First-principles data

At the rev-vdW-DF2//r²SCAN+rVV10 level, the reaction MoF6 → MoF5* + F* (dissociative adsorption) on uncovered Ir(111) surface (1.02 nm² simulation cell) (remark: not checked against measurements) shows an energy of adsorption before reaction, with negative values for bound states of -0.45 eV and an E_rxn at the most stable site found (product vs. separated reactants) of -0.28 eV. According to r²SCAN-D4/SMD//B3LYP-D4, the aqueous cleavage of the Ge-Ge bond of GeH2(GeH3)-GeH3 (a cluster model of germanium) by HF2⁻ with NH4⁺ (3 further explicit waters, etchant at 1 mol/L, its parts already together, direct path with no adduct) (remark: this method missed its lab check; no saddle was found, so a constrained structure stands in for it; in ωB97M-V/SMD it lies below a neighboring minimum, so is no barrier from that side) has a relative Gibbs free energy of transition state 1 at 25 °C (Ge–F bond making, Ge–Ge bond breaking and H transfer, separated reactants = 0) of 151.4 kJ/mol and a G(TS2) − ΣG(isolated reactants) for the Ge–F bond-forming step at 25 °C of 150.1 kJ/mol. At the DFT-PBEsol level, the Mo vacancy at the ⟨100⟩ edge dislocation in Mo (molybdenum) (space group Im-3m, #229) (⟨100⟩(011) slip system, dislocation line along ⟨011⟩, one defect every 8.9 Å along the dislocation) shows a distance of the lowest-energy site from the dislocation core centre of 1.6 angstrom. At the DFT-r2SCAN level, an H atom (neighbours In at 1.86 Å (which has 5 O), In at 1.94 Å (5 O); nearest O at 2.63 and 2.73 Å) at interstitial H (charge -1; as H on metal; nearest metals In at 1.9 Å, In at 1.9 Å, In at 3.1 Å, Zn at 3.1 Å and Zn at 3.2 Å) in amorphous indium zinc oxide with an atomic In:Zn ratio of 1:2 (remark: such values missed their lab check, which had only other elements; a learned potential made the glass; usually not the lowest form at this charge) shows a ²H C_Q of 0.070 MHz and an EFG tensor asymmetry of 0.08. According to r²SCAN-D4//ωB97X-D3(BJ), the gas-phase oxidative addition CoCp(CO) + CH3CH2I → Co(C2H5)CpI(CO) (remark: the same calculation in ωB97M-V missed its lab check on transition metals' reaction enthalpies) has a heat of reaction ΔH at 298 K of -123.9 kJ/mol. At the DFT-r2SCAN level, an O atom (neighbours Ga at 1.89 Å (which has 4 O), Zn at 2.01 Å (5 O), Zn at 2.12 Å (5 O), In at 2.27 Å (6 O); 2.49 Å from the defect) at interstitial H (charge 0; as H on metal; nearest metals Zn at 1.7 Å, Zn at 2.3 Å, In at 2.7 Å, Ga at 2.7 Å and Zn at 3.0 Å) in amorphous mixed oxide of indium, gallium and zinc in the atomic proportions 1:1:2 (remark: a learned potential made the glass; this form is never the stable one in HSE06) shows a site-projected s spin magnetisation (PAW sphere) of 0.004 electrons and an atomic p spin population (PAW sphere) of 0.070 electrons. At the scalar-relativistic r²SCAN level, a single gas-phase pair of neutral Se and Cd atoms (for the lowest state found, signed by the polarity of the cadmium end) shows an electric dipole moment μ(r = 0.7 Å) of 0.93 D, an electric dipole moment μ(r = 0.8 Å) of -1.01 D, an electric dipole moment μ(r = 0.9 Å) of -0.95 D, an electric dipole moment μ(r = 1 Å) of -0.20 D, an electric dipole moment μ(r = 1.1 Å) of 0.48 D and an electric dipole moment μ(r = 1.2 Å) of 1.08 D. At the r²SCAN+rVV10 level, a vacuum-separated ZrO2 (111) slab containing 5 cation planes and constructed from the cubic structure (space group Fm-3m) (in-plane lattice relaxed, with areas as cut, bare, held to its symmetry) (remark: the same calculation in HSE06 missed its lab check; keeps its phase only while its symmetry is held; the k-mesh can miss a band edge) shows an ionisation energy I from bulk Ev (mean of top and bottom faces) of 7.25 eV. According to ωB97M-V//ωB97X-D3(BJ), VO(NH2)2 → V(NH2)2 + O (gas phase) (remark: not checked against measurements; unsure, as CCSD(T) disagrees) has a bond cleavage energy at 0 K of 6.38 eV. At the rev-vdW-DF2 level, one Cs atom on free-standing monolayer 1H-NbS2 with one S vacancy in the upper face (at the transition state for passing through) shows a height relative to the layer mid-plane (negative below) of -0.88 angstrom, a Bader partial charge of cesium of 0.64 e, a m_Hirshfeld(Cs) of 0.00 μ_B, a total magnetization of 0 μ_B, a minimum Cs–S distance of 2.84 angstrom and a minimum Cs–Nb distance of 3.08 angstrom. At the ωB97M-V/C-PCM//B3LYP-D4 level, the aqueous-phase reaction of HCl with Si(OH)3-SiH3 (Si cluster model) that breaks the Si-Si bond (microsolvated by 3 additional H2O, c(preassociated etchant) = 1 mol/L, direct path without an adduct) (remark: this method missed its lab check; the change with temperature is unreliable) shows a log10 of the Eyring rate constant per bond (s⁻¹) at 80 °C and 1 M preassociated etchant of -7.1. At the r²SCAN+rVV10 level, a free-standing (001) film of 6 cation layers cut from polar orthorhombic (Pca21) HfO2 (polar axis c, 1×2 cell, with 1 × (OH⁻ added on the positive face and H⁺ added on the negative face) per 52 Å² cell) (remark: not checked against measurements) shows a total energy of the corresponding bulk phase relative to the bulk m-phase (P21/c) of 44.8 meV per cation. According to DFT-r2SCAN, an O atom (bonded to 3 In; 3.64 Å from the defect) at interstitial H (charge -1; as H on metal; nearest metals Zn at 1.6 Å, Zn at 1.7 Å, Ga at 3.1 Å, In at 3.3 Å and In at 3.3 Å) in amorphous In-Ga-Zn oxide (In:Ga:Zn = 3:1:2) (remark: not checked against measurements; a learned potential made the glass; usually not the lowest form at this charge; without the cell's charged background, about 0.2 eV higher per unit of positive charge; with the core hole its sign may differ) has an initial-state ΔBE(O 1s) vs. the O mean in the defect-free film of -0.60 eV and an initial-state O 1s core-level binding energy shift relative to the same atom in the defect-free structure of 0.06 eV. At the ωB97M-V/SMD//B3LYP-D4 with no outer waters level, aqueous [Fe(C2H6O7P2)(OH)(H2O)3] (octahedral, sextet, ligand bound by 2 phosphoryl O, protonated at alcohol O and phosphoryl O ×2; ligand, in any protonation state: 1-hydroxyethane-1,1-diphosphonate) shows an ε_HOMO of -10.028 eV, an E_LUMO (possibly a diffuse state) of -1.019 eV, a ΔG_solv (implicit solvent) of -232.7 kJ/mol and a dipole moment μ of 19.74 D. At the PBEsol on HSE06 geometries level, a germanium–vacancy defect pair (Ge_Ga–V_Ga) in β-gallium(III) oxide (charge -1, spin 1/2, on the Ga site with 4 O at a mean 1.84 Å and the Ga site with 4 O at a mean 1.84 Å, about Cs symmetry, nucleus: Ge with 6 O at 1.84 to 1.95 Å, part of the defect, 3.82 Å from the atom with the most spin) (remark: this charge is never the stable one) shows a CQ(⁷³Ge) of 38.8 MHz and a Voronoi spin population of the atom of -0.001 electrons. According to RPBE, Cl on the Sc sublattice at the Σ5 (210)[001] symmetric tilt GB of Cu3Au-type Al3Sc (1 solute atom per 1.12 nm²) (remark: not checked against measurements) has a Rice-Wang change in work of separation per solute atom, solute at its most stable site on either fracture surface (negative if embrittling) of -2.90 eV.